r²SCAN predicts that Hg2Mg5Ba [Immm] has a theoretical density of 5.21 g/cc, a signed distance to the hull of all other phases (positive above) of 0 meV atom⁻¹, a cohesive energy Ec of 1.72 eV per atom and a DOS(EF) of 0.49 per eV per atom.

r²SCAN+rVV10 predicts that Bi5Ca8Te [I-4] has a computed band gap of 0.00 eV.

Measurements on Au (Fm-3m) find a density of 19.32 g/cm³ (cast) and a cohesive energy of 92 kcal/mol (298 K). r²SCAN gives body-centered cubic Au a theoretical density of 18.56 g/cc, a signed distance to the hull of all other phases (positive above) of 22 meV atom⁻¹, a cohesive energy Ec of 3.37 eV per atom and a DOS(EF) of 0.27 per eV per atom.

r²SCAN+rVV10 predicts that RuKP [P4/nmm] has a weighted surface energy γ̄ (Wulff shape) of 0.24 J/m², a Wulff area fraction of the main facet family of 86 %, an equilibrium morphology flatness of 11.39, an elongation of the Wulff shape of 1 and a sphericity of the Wulff shape of 0.41.